DFT results

Ti3NiSi8 (Pm-3m) by PBEsol => V/N 16.1 Å3/atom
Mo2S3Se (P3m1), [1-100] axis strained by +3%, remaining dimensions unchanged by PBE+D3(BJ) => energy relative to the unstrained structure 10.31 meV per atom, tension-positive uniaxial stress 5.966 GPa
TiBiFe2O6 (R3) by r2SCAN => DOS at EF 1.204 states/eV per atom, maximum site-projected spin moment 3.817 μB
VTaSe4 (P-6m2), biaxial ε∥ = -3%, (0001) plane by PBE+D3(BJ) => V/N 19.4 Å3/atom
hexagonal GST-124 by rVV10 (remark: doubtful: the gap is so narrow that the bands may be inverted) => reciprocal of the direction-averaged inverse hole effective mass 0.059 mₑ
RhIrO4 (Cmmm), at 4 GPa by r2SCAN => V/N 10.4 Å3/atom
Ti2CO (R-3m), +2% biaxial strain in the (11-20) plane, other dimensions held by MACE-MPA-0 (machine-learned potential) => energy relative to the unstrained structure 11.95 meV per atom, avg. in-plane stress (+ = tension) 8.914 GPa
Fe4Ni (I4/mmm) by vdW-DF-C09 (remark: doubtful: it includes the strain energy of another functional's geometry) => formation energy per atom 0.04 eV/atom
Au2HgSiTe4 (I-42m) by SevenNet-0 (machine-learned potential) => min. optical phonon freq. at Γ (imag. as negative) 15.44 1/cm
Cs2PdI6 (I4/mmm) by PBEsol => V/N 39.2 Å3/atom
MnP-type NiSi (Pnma), +1.2% biaxial strain in the (001) plane by rSCAN => DOS within ~0.2 eV of EF 0.233 states/eV per atom
TiGe2O6 (C2) by GLLB-SC => CBM effective mass 1.37 mₑ
cadmium monoxide (P42/mnm) by PBEsol => min. optical phonon freq. at Γ (imag. as negative) 24.49 1/cm
In3AlO6 (R3), +1.6% biaxial strain in the (0001) plane by PBE => strain along the (0001) plane normal -1.321 %
Ga3PAs2 (P63mc), biaxial ε∥ = +1.6%, (10-10) plane by PET-MAD-S 1.6 (machine-learned potential) => V/N 22.5 Å3/atom
Fe2Pt2Cu3 (I4/mmm), cell parameters taken from Fe2Pt2Ni3 by PBEsol => net spin moment 0.84 μB per atom